Computed values

[r²SCAN+rVV10] CsAgYBr6 (C2): zz component of the Cs electric-field-gradient tensor in its principal axis system = -4.17 ×10²¹ V/m², asymmetry parameter η of the Cs EFG tensor = 0.05, Cs quadrupolar coupling constant C_Q (absolute value) = 0.346 MHz, maximum cesium nuclear quadrupole resonance (NQR) frequency = 0.074 MHz, zz component of the Ag electric-field-gradient tensor in its principal axis system = -5.52 ×10²¹ V/m², asymmetry parameter η of the Ag EFG tensor = 0.01